Calculated properties

diamond cubic Si (Fd-3m), Sb on Si's site next to interstitial C, charge 0, spin 1/2, about Cs symmetry, nucleus: Sb with 4 Si at 2.57 to 2.67 Å, part of the defect, 3.29 Å from the atom with the most spin by PBEsol on HSE06 geometries (remark: the isotropic part lacks core polarization; in a test radical the isotropic part was over 25% off the all-electron value) => isotropic HFCC a_iso of antimony-121 466 MHz, anisotropic HFCC A_dip(¹²¹Sb) (with A∥ = A_iso + 2A_dip) -10.8 MHz